First-principles data

r2SCAN+rVV10 gives the reaction In(CH3)3(g) → In(CH3)2* + CH3* (dissociative adsorption; In(CH3)2 goes to the As atom and CH3 to the Ga atom) at a threefold atom at the trench's edge and the dimer atom that it bears (bare Ga and bare As) on clean GaAs(001)-β2(2×4) (2.55 nm² cell) a length of the newly formed In-As bond in the product of 2.73 angstrom and a length of the newly formed C-Ga bond in the product of 1.96 angstrom.